Calculated properties

crystal, case, method, remark, result
amorphous In-Ga-Zn oxide (In:Ga:Zn = 2:1:2), "In atom (neighbours O at 2.10, 2.14 and 2.17 Å; nearest metal Ga at 2.96 Å; 1.73 Å from the defect) with the most spin in its sphere at an O vacancy holding one H (charge 0; as H on metal; the missing O was bonded to 2 In and 1 Ga; nearest metals Ga at 1.6 Å, In at 1.7 Å, Ga at 3.3 Å, In at 3.4 Å and Zn at 3.5 Å)", HSE06 on r2SCAN geometries, not checked against measurements; a learned potential made the glass; it may ionize in a larger cell; this method's Ga and In couplings were 30 to 70% too small in two measured radicals; the isotropic part lacks core polarization; this form is never the stable one in HSE06, ¹¹⁵In isotropic hyperfine coupling constant 6476 MHz; ¹¹⁵In hyperfine interaction along the principal axis of weakest coupling 6380 MHz; principal value of A(¹¹⁵In) with the second-largest magnitude 6384 MHz; strongest principal hyperfine coupling to the indium-115 nucleus 6666 MHz
amorphous InGaZnO₄, "In atom (neighbours O at 2.08, 2.10, 2.23, 2.26 and 2.28 Å; nearest metal Zn at 3.03 Å; 6.22 Å from the defect) at an O vacancy holding one H (charge 0; as H on metal; the missing O was bonded to 1 Ga and 2 Zn; nearest metals Ga at 1.9 Å, Zn at 1.9 Å, Zn at 2.2 Å, Zn at 3.4 Å and Ga at 3.8 Å)", HSE06 on r2SCAN geometries, not checked against measurements; a learned potential made the glass; it may ionize in a larger cell; this method's Ga and In couplings were 30 to 70% too small in two measured radicals; the isotropic part lacks core polarization; this form is never the stable one in HSE06, ¹¹⁵In isotropic hyperfine coupling constant 55.8 MHz; ¹¹⁵In hyperfine interaction along the principal axis of weakest coupling 55.5 MHz; principal value of A(¹¹⁵In) with the second-largest magnitude 55.5 MHz; strongest principal hyperfine coupling to the indium-115 nucleus 56.4 MHz
amorphous indium-zinc oxide (1:2 In:Zn), "In atom (neighbours O at 2.07, 2.08, 2.10 and 2.13 Å; nearest metal Zn at 3.12 Å; 2.37 Å from the defect) at an O vacancy with one H 2.4 Å away (charge 0; as H on metal; the missing O was bonded to 2 In and 1 Zn; the metals nearest to the vacant site are In at 1.8 Å, Zn at 1.8 Å, In at 2.4 Å, In at 3.1 Å and Zn at 3.7 Å)", LAK on r2SCAN geometries, not checked against measurements; a learned potential made the glass; the isotropic part lacks core polarization; this form is never the stable one in HSE06, ¹¹⁵In isotropic hyperfine coupling constant 23.2 MHz; ¹¹⁵In hyperfine interaction along the principal axis of weakest coupling 20.4 MHz; principal value of A(¹¹⁵In) with the second-largest magnitude 20.8 MHz; strongest principal hyperfine coupling to the indium-115 nucleus 28.3 MHz
amorphous In-Ga-Zn oxide (In:Ga:Zn = 1:3:6), "In atom (neighbours O at 2.06, 2.09, 2.14, 2.16 and 2.33 Å; nearest metal In at 3.23 Å; 7.03 Å from the defect) at an O vacancy holding one H (charge 0; as H on metal; the missing O was bonded to 2 Ga and 1 Zn; nearest metals Ga at 1.7 Å, Zn at 2.0 Å, Ga at 2.3 Å, Zn at 3.2 Å and Ga at 3.3 Å)", HSE06 on r2SCAN geometries, not checked against measurements; a learned potential made the glass; this method's Ga and In couplings were 30 to 70% too small in two measured radicals; the isotropic part lacks core polarization; this form is never the stable one in HSE06, ¹¹⁵In isotropic hyperfine coupling constant 64.3 MHz; ¹¹⁵In hyperfine interaction along the principal axis of weakest coupling 62.1 MHz; principal value of A(¹¹⁵In) with the second-largest magnitude 62.2 MHz; strongest principal hyperfine coupling to the indium-115 nucleus 68.8 MHz
amorphous In-Ga-Zn oxide (In:Ga:Zn = 5:1:6), "In atom (neighbours O at 2.06, 2.06, 2.07 and 2.07 Å; nearest metal Zn at 3.03 Å; 2.27 Å from the defect) at an O vacancy (charge +1; the missing O was bonded to 2 In and 2 Zn; nearest metals Zn at 2.1 Å, In at 2.1 Å, Zn at 2.2 Å, In at 2.3 Å and Ga at 3.7 Å)", LAK on r2SCAN geometries, not checked against measurements; a learned potential made the glass; the structure isn't a minimum in HSE06; it may ionize in a larger cell; the isotropic part lacks core polarization; this form is never the stable one in HSE06, ¹¹⁵In isotropic hyperfine coupling constant 241 MHz; ¹¹⁵In hyperfine interaction along the principal axis of weakest coupling 229 MHz; principal value of A(¹¹⁵In) with the second-largest magnitude 232 MHz; strongest principal hyperfine coupling to the indium-115 nucleus 261 MHz
amorphous In-Ga-Zn oxide (In:Ga:Zn = 10:1:1), metal with the most spin at an O vacancy (charge +1), DFT-r2SCAN, not checked against measurements; a learned potential made the glass; this method's Ga and In couplings were 30 to 70% too small in two measured radicals; the isotropic part lacks core polarization; such forms are almost never the stable ones; most sites may ionize in a larger cell; some sites ionize in HSE06, "¹¹⁵In A_iso, averaged over the 8 sites where that atom is In 2977 MHz; isotropic hyperfine coupling constant (hfcc) of indium-115, minimum for the 8 sites in which that atom is indium 1465 MHz; maximum isotropic ¹¹⁵In hyperfine coupling constant among 8 sites where that atom is In 4510 MHz; ¹¹⁵In isotropic hyperfine constant a_iso, 1σ over 8 sites where that metal is In 1081 MHz; isotropic ¹¹⁵In hfcc, average of the 4 sites where it's bound to 4 O 2544 MHz"